[r²SCAN] Li-Gd-Sc-Al compound LiGdScAl (space group F-43m): rigidity modulus = 32 GPa, E-modulus = 81 GPa
[r²SCAN] L12 TiZn3, spin polarization neglected: rigidity modulus = 36 GPa, E-modulus = 98 GPa
[r2SCAN+rVV10] NaB3O5 (space group P21/c): rigidity modulus = 38 GPa, E-modulus = 93 GPa
[r²SCAN] Ni3ZnGa2 (space group P-3m1): rigidity modulus = 46 GPa, E-modulus = 128 GPa
[r2SCAN+rVV10] CsNbB2O6 (space group Pmn21): rigidity modulus = 28 GPa, E-modulus = 73 GPa
[r²SCAN] lanthanum vanadium nitride La3V2N6 (space group I4/mmm): rigidity modulus = 87.6 GPa, E-modulus = 223 GPa
[r2SCAN+rVV10] lithium palladium fluoride Li2PdF6 (space group P-31m): rigidity modulus = 16 GPa, E-modulus = 40 GPa
[r²SCAN] ScPt2Ge (space group Cmcm): rigidity modulus = 62 GPa, E-modulus = 166 GPa
[r²SCAN] chromium rhenium silicide Cr5ReSi2 (space group P-4m2): rigidity modulus = 148 GPa, E-modulus = 348 GPa
[r²SCAN] magnesium scandium selenide MgSc2Se4 (space group Imma): rigidity modulus = 37 GPa, E-modulus = 92 GPa
[r²SCAN] Ba-Al-Sn compound BaAlSn (space group P63/mmc): rigidity modulus = 29.5 GPa, E-modulus = 71 GPa
[r²SCAN] Cs-K-Tl-Ga compound CsKTlGa2 (space group I4/mmm): rigidity modulus = 11 GPa, E-modulus = 27 GPa